Calculated properties

1. c-Si, silicon–antimony defect pair (Si_i–Sb_Si), net spin 1 μB at charge +2 and 0 μB at charge +1: r2SCAN meta-GGA (remark: it has rearranged away from the named sites; the pair isn't bound at some charges; such barriers missed their lab check, and real ones can be far lower) Marcus-theory energy barrier to electron capture, initial charge +2 0.50 eV, ΔE_b for hole capture, q = +1 (classical, from potential energy curves along the configuration coordinate) 0.02 eV, activation barrier for capture of a hole at charge +1, Marcus model 0.02 eV
2. C-type Y2O3, vanadium at the yttrium position, on the Y site with 6 O neighbours at a mean 2.28 Å, net spin 2 μB at charge 0 and 3 μB at charge -1: r2SCAN meta-GGA (remark: such barriers missed their lab check, and real ones can be far lower) Marcus-theory energy barrier to electron capture, initial charge 0 0.00 eV
3. 3C-GaP, copper at the gallium position (CuGa), net spin 2 μB at charge 0 and 1 μB at charge -1: DD-r2SCAN (remark: such barriers missed their lab check, and real ones can be far lower) activation barrier for capture of a hole at charge -1, Marcus model 0.23 eV
4. baddeleyite-type HfO2, oxygen–hafnium divacancy (VO–VHf), on the O site with 3 Hf neighbours at a mean 2.08 Å, net spin 1 μB at charge -1 and 0 μB at charge -2: r2SCAN meta-GGA (remark: one charge is never the lowest (negative U); from an extrapolated curve; such barriers missed their lab check, and real ones can be far lower) Marcus-theory energy barrier to electron capture, initial charge -1 1.33 eV
5. anatase (TiO2), vanadium at the titanium position, net spin 1 μB at charge +2 and 0 μB at charge +1: r2SCAN meta-GGA (remark: the same atoms are lower as another defect; one charge would lose its carrier to a band; from an extrapolated curve; such barriers missed their lab check, and real ones can be far lower) Marcus-theory energy barrier to electron capture, initial charge +2 0.72 eV
6. bixbyite In2O3 [Ia-3], C on O's site next to interstitial H, net spin 0 μB at charge +3 and 1 μB at charge +2, in a metastable form at charge +3: DD-r2SCAN (remark: it has rearranged away from the named sites; one charge is never the lowest (negative U); such barriers missed their lab check, and real ones can be far lower) Marcus-theory energy barrier to electron capture, initial charge +3 0.05 eV
7. 4H-SiC [P63mc], vacancy–scandium defect pair (VSi–ScSi), on the hexagonal site of Si and the quasi-cubic site of Si, net spin 3 μB at charge -2 and 2 μB at charge -3: HISS (remark: the same atoms are lower as another defect; the spin is unsure; the pair isn't bound at some charges; such barriers missed their lab check, and real ones can be far lower) Marcus-theory energy barrier to electron capture, initial charge -2 0.02 eV
8. wurtzite GaN [P63mc], hydrogen–iron defect pair (H_i–Fe_Ga), net spin 5 μB at charge +1 and 4 μB at charge 0, in a metastable form at charge +1: DD-r2SCAN (remark: the carrier changes its orbital on the way; one vibration describes it poorly; such barriers missed their lab check, and real ones can be far lower) Marcus-theory energy barrier to electron capture, initial charge +1 0.43 eV
9. monoclinic ZrO2, titanium at the zirconium position (TiZr), net spin 0 μB at charge 0 and 1 μB at charge -1: DD-r2SCAN (remark: the host also self-traps holes; such barriers missed their lab check, and real ones can be far lower) activation barrier for capture of a hole at charge -1, Marcus model 2.02 eV
10. alpha-Al2O3 [R-3c], hydrogen–magnesium defect pair (H_i–Mg_Al), net spin 1 μB at charge +1 and 0 μB at charge 0, in a metastable form at charge +1: HISS (remark: one charge is never the lowest (negative U); from an extrapolated curve; such barriers missed their lab check, and real ones can be far lower) activation barrier for capture of a hole at charge 0, Marcus model 0.13 eV
11. zinc blende ZnS, germanium at the zinc position (GeZn), net spin 0 μB at charge +2 and 1 μB at charge +1: DD-r2SCAN (remark: such barriers missed their lab check, and real ones can be far lower) Marcus-theory energy barrier to electron capture, initial charge +2 0.40 eV, ΔE_b for hole capture, q = +1 (classical, from potential energy curves along the configuration coordinate) 0.42 eV, activation barrier for capture of a hole at charge +1, Marcus model 0.31 eV
12. quartz (SiO2) [P3221], fluorine–carbon defect pair (FO–CSi), net spin 0 μB at charge +1 and 1 μB at charge 0, in a metastable form at charge +1: HISS (remark: it has rearranged away from the named sites; other motions may carry the capture; such barriers missed their lab check, and real ones can be far lower) Marcus-theory energy barrier to electron capture, initial charge +1 0.10 eV
13. cubic ZnTe, cobalt at the zinc position (CoZn), net spin 3 μB at charge 0 and 2 μB at charge -1: HSE06 hybrid DFT (remark: such barriers missed their lab check, and real ones can be far lower) Marcus-theory energy barrier to electron capture, initial charge 0 0.36 eV
14. Si2N2O [Cmc21], germanium at the silicon position (GeSi), net spin 1 μB at charge -1 and 0 μB at charge -2: r2SCAN meta-GGA (remark: one charge is never the lowest (negative U); it has rearranged away from the named sites; the same atoms are lower as another defect; one vibration describes it poorly; other motions may carry the capture; such barriers missed their lab check, and real ones can be far lower) activation barrier for capture of a hole at charge -2, Marcus model 0.60 eV
15. beta-Ga2O3 [C2/m], F on O's site next to a vacancy of Ga, on the Ga site with 4 O neighbours at a mean 1.84 Å and the O site with 3 Ga neighbours at a mean 1.91 Å, net spin 1 μB at charge -1 and 0 μB at charge -2, in a metastable form at charge -2: r2SCAN meta-GGA (remark: the host also self-traps holes; such barriers missed their lab check, and real ones can be far lower) activation barrier for capture of a hole at charge -2, Marcus model 0.03 eV
16. w-AlN, aluminum antisite on the nitrogen site (AlN), net spin 1 μB at charge +3 and 0 μB at charge +2, in a metastable form at charge +2: HISS (remark: one charge is never the lowest (negative U); such barriers missed their lab check, and real ones can be far lower) Marcus-theory energy barrier to electron capture, initial charge +3 1.99 eV, ΔE_b for hole capture, q = +2 (classical, from potential energy curves along the configuration coordinate) 1.48 eV, activation barrier for capture of a hole at charge +2, Marcus model 1.24 eV
17. B4 ZnO, native oxygen interstitial (O_i), net spin 1 μB at charge +1 and 0 μB at charge 0: HSE06 hybrid DFT (remark: from an extrapolated curve; such barriers missed their lab check, and real ones can be far lower) Marcus-theory energy barrier to electron capture, initial charge +1 0.11 eV, ΔE_b for hole capture, q = 0 (classical, from potential energy curves along the configuration coordinate) 0.04 eV, activation barrier for capture of a hole at charge 0, Marcus model 0.06 eV
18. rock salt MgO, germanium at the magnesium position (GeMg), net spin 1 μB at charge +1 and 0 μB at charge 0: HSE06 hybrid DFT (remark: one charge is never the lowest (negative U); such barriers missed their lab check, and real ones can be far lower) Marcus-theory energy barrier to electron capture, initial charge +1 0.27 eV, ΔE_b for hole capture, q = 0 (classical, from potential energy curves along the configuration coordinate) 1.01 eV, activation barrier for capture of a hole at charge 0, Marcus model 0.70 eV
19. InGaZnO4 [P2/m], fluorine–tin defect pair (F_i–Sn_Ga), with its cations ordered, net spin 1 μB at charge +1 and 0 μB at charge 0: DD-r2SCAN (remark: one vibration describes it poorly; from an extrapolated curve; such barriers missed their lab check, and real ones can be far lower) Marcus-theory energy barrier to electron capture, initial charge +1 0.21 eV, ΔE_b for hole capture, q = 0 (classical, from potential energy curves along the configuration coordinate) 0.01 eV, activation barrier for capture of a hole at charge 0, Marcus model 0.03 eV
20. zinc blende SiGe, vacancy–antimony defect pair (VSi–SbSi), an ordered alloy, net spin 1 μB at charge 0 and 2 μB at charge -1: HISS (remark: the same atoms are lower as another defect; the spin is unsure; other motions may carry the capture; such barriers missed their lab check, and real ones can be far lower) activation barrier for capture of a hole at charge -1, Marcus model 0.40 eV